formula	symmetry	theory	remark	energy relative to the composition-weighted average of La3PAs2 and Y3PAs2 in their Immm forms [meV/atom]
La5YP2As4	C2/m, #12	DFT-HSE06	doubtful: it includes the strain energy of another functional's geometry	14.28